DFT results

At the PBEsol level, 6H-SiC (P63mc) (started as P63mc (form 2)) shows a ΔE (vs. R3m phase) of -0.29 meV atom⁻¹.